Calculated properties

r2SCAN+rVV10, Reuss's bound at 300 K run on ordered In0.2Al0.8N [I-4] finished: r2SCAN+rVV10 bulk modulus (Reuss average) at 300 K = 191.4 GPa